Pt3AgCu8, (001) film, about 13 Å thick ({111} on the underlying cubic axes), with Ir for the outermost Cu by HISS (remark: doubtful: the cells may differ in a second way, such as a distortion that only some of them made, so their differences needn't come from the stated change) → density of states N(E) averaged over approximately E$_F$ ± 0.2 eV 0.380 states/eV per atom
Ti$_4$AuIn$_3$ (110) (space group P4/mmm), 10.4-Å-thick slab by DFT-r2SCAN → density of states N(E) averaged over approximately E$_F$ ± 0.2 eV 1.077 states/eV per atom
MgPd2Zn (space group P4/mmm), (110) surface, 6.2 Å film by DFT-PBEsol (remark: doubtful) → density of states N(E) averaged over approximately E$_F$ ± 0.2 eV 0.398 states/eV per atom
Ta$_8$Mo (101) (space group I4/mmm), 12.3-Å-thick slab by DFT-r2SCAN (remark: doubtful) → density of states N(E) averaged over approximately E$_F$ ± 0.2 eV 0.992 states/eV per atom
Pd$_8$Si$_2$S (110) (space group C2/m), 3.8-Å-thick slab by DFT-r2SCAN → density of states N(E) averaged over approximately E$_F$ ± 0.2 eV 0.475 states/eV per atom
PtNi$_3$Al$_6$ (11-20) (space group P3m1), 4.1-Å-thick slab by DFT-r2SCAN → density of states N(E) averaged over approximately E$_F$ ± 0.2 eV 0.699 states/eV per atom
SrPdZnGe$_2$ (space group I-4m2) by r2SCAN+SOC → density of states N(E) averaged over approximately E$_F$ ± 0.2 eV 0.322 states/eV per atom
MgAu$_7$Al$_2$ (space group I4/mmm) by r2SCAN+SOC → density of states N(E) averaged over approximately E$_F$ ± 0.2 eV 0.287 states/eV per atom
In$_2$Au$_2$Sn (space group P-3m1) by DFT-r2SCAN → density of states N(E) averaged over approximately E$_F$ ± 0.2 eV 0.359 states/eV per atom
Ta$_2$Ni$_3$ (100) (space group P4/nmm), 7.8-Å-thick slab by DFT-HSE06 → density of states N(E) averaged over approximately E$_F$ ± 0.2 eV 0.585 states/eV per atom
CaAuGa (110) (space group C2/m), 7.8-Å-thick slab by DFT-r2SCAN → density of states N(E) averaged over approximately E$_F$ ± 0.2 eV 0.665 states/eV per atom
Ag$_2$Zn$_8$Ga (100) (space group C2/m), 20.1-Å-thick slab by N12 (remark: doubtful) → density of states N(E) averaged over approximately E$_F$ ± 0.2 eV 0.286 states/eV per atom
TiIr$_2$In (space group P4/mmm) by DFT-HSE06 → density of states N(E) averaged over approximately E$_F$ ± 0.2 eV 0.293 states/eV per atom, mean Fermi velocity ⟨v$_F$⟩ 7.691 10⁵ m/s
VPd, slab cut parallel to the (001) plane, t ≈ 12 Å, outermost Pd atoms replaced with Co by HSE03 → density of states N(E) averaged over approximately E$_F$ ± 0.2 eV 1.078 states/eV per atom
NbWMo4 (space group Cmm2) by DFT-HSE06 → density of states N(E) averaged over approximately E$_F$ ± 0.2 eV 0.386 states/eV per atom
Hf$_2$TaRu (110) (space group P4/mmm), 4.5-Å-thick slab by DFT-r2SCAN → density of states N(E) averaged over approximately E$_F$ ± 0.2 eV 0.909 states/eV per atom
Pd$_4$Au$_3$Sn$_2$ (space group C2/m) by r2SCAN+D3(BJ) → density of states N(E) averaged over approximately E$_F$ ± 0.2 eV 0.295 states/eV per atom
Sc$_2$GeS (10-10) (space group R-3m), 4.3-Å-thick slab by HISS+SOC → density of states N(E) averaged over approximately E$_F$ ± 0.2 eV 0.253 states/eV per atom
Mg2La3Au3Sn (space group Amm2), (010) surface, 6.5 Å film by DFT-r2SCAN → density of states N(E) averaged over approximately E$_F$ ± 0.2 eV 0.942 states/eV per atom
Cu$_3$Sn (10-10) (space group P6$_3$/mmc), 14.3-Å-thick slab by DFT-PBEsol → density of states N(E) averaged over approximately E$_F$ ± 0.2 eV 0.370 states/eV per atom
MoSi2-type Au2Al (space group I4/mmm), (100) surface, 10.0 Å film by r2SCAN+SOC → density of states N(E) averaged over approximately E$_F$ ± 0.2 eV 0.306 states/eV per atom
Sc4Ru3Si, (110) film, about 9 Å thick (on the ordered crystal's own axes), with Ni for the outermost Ru by HSE03 → density of states N(E) averaged over approximately E$_F$ ± 0.2 eV 0.513 states/eV per atom
Pd$_7$In (100) (space group I4/mmm), 5.9-Å-thick slab by vdW-DF-cx → density of states N(E) averaged over approximately E$_F$ ± 0.2 eV 1.446 states/eV per atom
ScSeS (100) (space group P2$_1$), 11.0-Å-thick slab by DFT-HSE06 (remark: doubtful: the cell's symmetry or starting geometry may have kept it from a lower structure) → density of states N(E) averaged over approximately E$_F$ ± 0.2 eV 0.056 states/eV per atom
LaRuIn$_4$ (001) (space group Pmma), 14.8-Å-thick slab by DFT-HSE06 → density of states N(E) averaged over approximately E$_F$ ± 0.2 eV 0.374 states/eV per atom
Ta5Mo (space group P4/mmm) by DFT-PBEsol → density of states N(E) averaged over approximately E$_F$ ± 0.2 eV 1.133 states/eV per atom
Ba$_2$In$_3$Bi$_2$, slab cut parallel to the (100) plane, thickness ≈ 12 Å, indices referred to the ordered cell, As substituted for the outermost Bi by DFT-PBEsol (remark: doubtful) → density of states N(E) averaged over approximately E$_F$ ± 0.2 eV 0.405 states/eV per atom
Ag$_4$Al$_5$ (100) (space group I4/mmm), 8.6-Å-thick slab by DFT-r2SCAN (remark: doubtful) → density of states N(E) averaged over approximately E$_F$ ± 0.2 eV 0.313 states/eV per atom
Ru$_3$CoNiAl$_5$ (110) (space group P4mm), 8.3-Å-thick slab by BEEF-vdW → density of states N(E) averaged over approximately E$_F$ ± 0.2 eV 0.775 states/eV per atom
Ni2Cu7 (space group P-31m) by DFT-PBEsol → density of states N(E) averaged over approximately E$_F$ ± 0.2 eV 0.530 states/eV per atom, Voigt–Reuss–Hill shear modulus 68.78 GPa, Hill-averaged Young's modulus 183.4 GPa, C$_{11}$ 304.2 GPa, C$_{12}$ 137.2 GPa, C$_{13}$ 111.0 GPa
FeCo$_7$ (11-20) (space group P-6m2), 3.7-Å-thick slab by DFT-HSE06 (remark: doubtful: the cells may differ in a second way, such as a distortion that only some of them made, so their differences needn't come from the stated change) → density of states N(E) averaged over approximately E$_F$ ± 0.2 eV 0.207 states/eV per atom
WRu$_3$Al$_2$ (110) (space group P4/mmm), 8.5-Å-thick slab by DFT (LDA) → density of states N(E) averaged over approximately E$_F$ ± 0.2 eV 0.638 states/eV per atom